Simulation summary

Task: estimate the HSE06 result for Cr_Ni in infinite-layer LaNiO2 (on 1 of 8 sublattice sites).
Answer: DOS near E_F (about ±0.4 eV) 0.074 states/eV per atom, spin polarization P close to the Fermi level -34.45 %, total magnetization of the cell 2.727 μ_B and largest on-site spin moment 2.955 μ_B

Q: What does r²SCAN+D3(BJ)-ATM give for Mg5Pt20Zn13Sn2 [#1] (distant dopant pair)?
A: The DOS near E_F (about ±0.4 eV) is 0.213 states/eV per atom.

Q: What does HSE06 give for a neutral In vacancy (site 3 of 4) in Au3Ag5In4 [P3m1] (48-atom cell)?
A: The DOS near E_F (about ±0.4 eV) is 0.256 states/eV per atom.

Task: estimate the r2SCAN result for In substituting for Cu (4-fold site) in Cu4O3 [I41/amd] (1 in 16).
Answer: DOS near E_F (about ±0.4 eV) 0.165 states/eV per atom, spin polarization P close to the Fermi level -82.07 %, total magnetization of the cell 6 μ_B and largest on-site spin moment 0.570 μ_B

Q: What does r2SCAN give for Y2RuPt3Ga4 [P-4m2]?
A: The DOS near E_F (about ±0.4 eV) is 0.474 states/eV per atom.

Task: estimate the PBEsol result for Va_Zr (q = 0) in HfZrTi4N6 [#156] (48-site supercell).
Answer: DOS near E_F (about ±0.4 eV) 0.369 states/eV per atom

Q: What does r2SCAN give for Va_N (q = 0) in Ba2AuN2 [#2] (30-site supercell)?
A: The DOS near E_F (about ±0.4 eV) is 0.481 states/eV per atom.

Task: estimate the r²SCAN+SOC result for a neutral Ga interstitial in Zr2GaN [P63/mmc] (32-atom cell).
Answer: DOS near E_F (about ±0.4 eV) 0.359 states/eV per atom

Task: estimate the optB86b-vdW result for Te_P in Ca5SbP2 [#69] (on 1 of 8 sublattice sites).
Answer: DOS near E_F (about ±0.4 eV) 0.291 states/eV per atom

Q: What does PBEsol give for Cu_Mn (next to 8 Mn) in Mn3Co [#225] (on 1 of 24 sublattice sites) (remark: doubtful)?
A: The DOS near E_F (about ±0.4 eV) is 1.171 states/eV per atom, the spin polarization P close to the Fermi level is 25.53 %, the total magnetization of the cell is 45.01 μ_B and the largest on-site spin moment is 2.577 μ_B.

Q: What does r2SCAN give for Ca3PdAg2 [P4/mmm]?
A: The DOS near E_F (about ±0.4 eV) is 0.536 states/eV per atom.

Task: estimate the PBEsol result for a neutral Zn vacancy (next to 7 Ga and 3 Zn) in LaZn5Ga7 [C2] (26-atom cell).
Answer: DOS near E_F (about ±0.4 eV) 0.355 states/eV per atom